{"compound": "HfV4W intermetallic", "space_group": "No. 216", "method": "r²SCAN", "average DOS within approximately ±0.2 eV of the Fermi level [states/eV per atom]": 1.580}
{"compound": "V6WSn intermetallic", "space_group": "No. 200", "method": "HSE", "compression modulus [GPa]": 205}
{"compound": "CdPt5P", "space_group": "P4/mmm", "system": "on the lattice of MgPt5P", "method": "r²SCAN", "remark": "without LO-TO splitting", "highest optical phonon frequency at Γ [cm-1]": 347}
{"compound": "Al3PAs2", "space_group": "No. 156", "method": "r²SCAN", "a [Å]": 3.965, "c lattice constant [Å]": 9.714, "mass density [g cm⁻³]": 3.287, "mean distance to the closest neighbouring atom [Å]": 2.412, "shortest As nearest-neighbour distance [Å]": 2.439, "longest As bond length in the first coordination shell [Å]": 2.456}
{"compound": "Nb7Au intermetallic", "space_group": "No. 123", "system": "P = 16 GPa", "method": "r²SCAN", "volume per atom [Å^3/atom]": 16.6}
{"compound": "silver chloride AgCl3", "space_group": "No. 166", "method": "GFN1-xTB (tight binding)", "volume per atom [Å^3/atom]": 25.9}
{"compound": "Ti4IrPt3Ge4", "space_group": "P-43m", "method": "GGA-PBEsol", "formation energy per atom [eV per atom]": -0.83}
{"compound": "In2TeSe", "space_group": "No. 8", "system": "+2% strain applied along the [010] axis", "method": "rVV10", "remark": "doubtful: it relaxed to a cell whose proportions differ from the given one's by over 8%", "strain-induced change in total energy [meV per atom]": 1.494, "uniaxial stress σ (positive in tension) [GPa]": 0.766}
{"compound": "rubidium copper antimonide Rb5CuSb2", "space_group": "No. 166", "system": "with the lattice vectors of K5CuSb2", "method": "TASK", "calculated band gap Eg [eV]": 2.69}
{"compound": "lithium silver silicide LiAg2Si", "space_group": "No. 225", "system": "with the lattice vectors of LiCu2Si", "method": "r²SCAN", "softest optical mode frequency at q = 0 (negative if unstable) [cm-1]": 186.0, "e-ph coupling constant": 0.184, "mean free path le of conduction electrons at 300 K [nm]": 32.13}
{"compound": "Ge3InGaTe6", "space_group": "R3m", "system": "on the lattice of Ge3BiGaTe6", "method": "rVV10", "remark": "without LO-TO splitting", "highest optical phonon frequency at Γ [cm-1]": 177}
{"compound": "hafnium platinum hydride Hf2PtH2", "space_group": "No. 139", "method": "GGA-PBEsol", "volume per atom [Å^3/atom]": 12.3}